Within RPBE, N at an asymmetric GB (Σ75, misorientation angle 52.2°, planes (3 -4 0)/(2 -11 10)) in Mo (bcc) (lowest-energy structure located, 5.37 solutes per nm²) (remark: not checked against measurements) is found to have an average E_seg per solute atom with respect to the preferred site in bulk Mo, negative if bound of -1.78 eV.